compound	symmetry	case	method	remark	HSE06-calculated hole mass mh along the highest-mass direction [m_e]
SiC	P-3m1	-	HSE06	or more	50
SrCrO2	P4/mmm	-	HSE06	or more, without spin-orbit coupling	50
orthorhombic K6NaMg7H8F13	Pmm2	carriers: holes	HSE06	or more	50